When Zr₃Au₂Al [Fd3̄m, no. 227] is calculated with r²SCAN, the unit cell dimension a is 12.36 angstrom. When it is measured, a = 12.27 Å (Ti2Ni type, sample almost single phase, X-ray powder diffraction).

When Sn substituting for Bi (site 1 of 3) in HfZr3Bi4 [Pmmn] (1 in 16) is calculated with r²SCAN, the electronic DOS in a window of about ±0.4 eV centered on the Fermi energy is 0.546 states/eV per atom.

We ran RS-DDH on a neutral indium vacancy (VIn) (site 1 of 4) in In₂GaP₂As [Cm, no. 8] (36-atom cell) and found that its calculated largest spacing between adjacent energy levels near the Fermi level is 0.453 eV, its net spin magnetic moment per cell is 3 μB and its maximum local spin moment is 0.278 μB.

When Zr2Nb2Fe4AsP3 [Pm] is calculated with PET-OMat-S (machine-learned potential), the volume per atom is 13.7 Å3/atom.